When F₆NiZr (space group Fm-3m, no. 225) is calculated with DFT-PBEsol, the largest local magnetic moment (spin contribution) is 1.713 μB.

We ran PET-OMat-S (machine-learned potential) on CdGe₃Rh (space group I4mm, no. 107) and found that its elastic stiffness coefficient c44 is 12.74 GPa, its Hill-averaged Poisson ratio is 0.412, its polycrystalline P-wave velocity is 3.611 km s⁻¹, its S-wave velocity of the polycrystalline material is 1.396 km s⁻¹ and its θ_D from the mean sound velocity is 175.9 K.